1. a-InGaZnO₄ obtained at a quenching rate of 3 K ps⁻¹, O atom (bonded to 2 Ga and 1 Zn at 1.85 to 2.07 Å), sample 8, generated by quenching, no defect introduced: DFT-r2SCAN (remark: such values missed their lab check; a learned potential made the glass; the sign means little, as η is near 1) ¹⁷O quadrupole coupling constant (C_Q) 2.55 MHz, EFG asymmetry parameter η 0.90